When monoclinic C11H19NO8 (P21, no. 4) is calculated with r2SCAN+rVV10, the b-axis hole effective mass is 22 m0.
We ran HSE on monoclinic RbLaPd2H6 (C2/c, no. 15) and found that its calculated minimum vertical gap between the valence and conduction bands is 1.51 eV and its calculated energy gap including spin-orbit interaction is 1.48 eV.